Formula, Space group, Functional, Remark, Calculated lowest direct band-gap energy E_dir [eV]
PbSnSb2, R3m, r2SCAN meta-GGA, doubtful: the gap is so narrow that the bands may be crossed or inverted, 0.517